crystal	symmetry	system	theory	average nearest-neighbor distance [Å]	vertical distance between the film's topmost and bottommost nuclei [Å]	smallest interatomic separation [Å]
CuBS$_{2}$	I-42d, no. 122	(110) surface, 3.5 Å film	DFT-PBEsol	1.917	2.811	1.813
LaAg2	Imma	(110) surface, 6.0 Å film	DFT-PBEsol	2.864	5.292	2.757
ScZnInO4	R3m	(11-20) surface, 6.8 Å film	DFT-PBEsol	1.971	5.258	1.880
O3-type NaCrS2	R-3m	(11-20) surface, 3.5 Å film	DFT-r2SCAN	2.397	1.978	2.272
titanium dioxide	Pnma, no. 62	(001) surface, 18.0 Å film	DFT-PBEsol	1.833	16.81	1.774
ordered Cd$_{0.5}$Zn$_{0.5}$S$_{0.5}$Se$_{0.5}$	R3m, no. 160	(11-20) surface, 8.0 Å film	DFT-PBEsol	2.376	6.941	2.280
rutile iridium oxide	-	(100) surface, 6.8 Å film	DFT-PBE	1.963	6.554	1.959
hafnon (hafnium silicate)	-	(110) surface, 4.6 Å film	DFT (LDA)	1.715	4.183	1.629
K2NiF4-type barium orthoplumbate	-	(001) surface, 19.9 Å film	DFT-PBEsol	2.290	17.48	2.120
Pb$_{2}$SnCd$_{2}$S$_{5}$	R3m, no. 160	(11-20) surface, 8.0 Å film	DFT-PBEsol	2.583	6.702	2.496
W$_{3}$Ag	Cmmm, no. 65	(010) surface, 8.8 Å film	DFT-PBEsol	2.645	6.863	2.564
MoCo2B4	Immm	(001) surface, 12.4 Å film	DFT-r2SCAN	1.926	10.60	1.783